Within DFT (PBEsol), the tantalum vanadium selenide TaVSe$_2$ [R$\bar{3}$m, rhombohedral] (with the lattice vectors of TaVS$_2$) is found to have an average nearest-neighbor distance ⟨d$_{NN}$⟩ of 2.462 Å and a mean Se-site bond distance (CN = 6) of 2.499 Å.

CdZn$_4$SSe$_4$ [Imm2, orthorhombic] ([001]–[100] shear strain: +2.4%) was studied in r2SCAN meta-GGA, where its average nearest-neighbor distance ⟨d$_{NN}$⟩ equals 2.424 Å, its shortest center-to-vertex distance in the Zn coordination polyhedron equals 2.332 Å and its longest Zn bond length in the first coordination shell equals 2.470 Å.

Li2NiH4 [I4/mmm] (on the lattice of Li2PdH4) was studied in DFT (PBEsol), where its average nearest-neighbor distance ⟨d$_{NN}$⟩ equals 1.713 Å and its mean Ni-site bond distance (CN = 4) equals 1.521 Å.

Ga$_2$PBr [R3m, rhombohedral] (with the lattice vectors of Ga$_2$PCl) was studied in rev-vdW-DF2, where its average nearest-neighbor distance ⟨d$_{NN}$⟩ equals 2.495 Å and its mean Br-site bond distance (CN = 3) equals 2.724 Å.